DFT results

SiO2(101) (α-cristobalite, 4.9 single silanols/nm²), band of the bend of OH bonded to Si (mixed with the Si-O stretch of OH bonded to Si; motion of the slab's own bonds; the lower in wavenumber of 2 such; one mode per cell) at the reacting site before the step In-O-H* + HfCl4 → In-O-HfCl3* + HCl (earlier: InMe3 binds at O-H and loses Me as CH4, then H2O replaces the grafted group's Me with OH, releasing CH4 (twice)), A_cell = 1.6 nm² | r²SCAN+rVV10 (remark: such values missed their lab check in r2SCAN+rVV10) | harm. freq. 871 cm^-1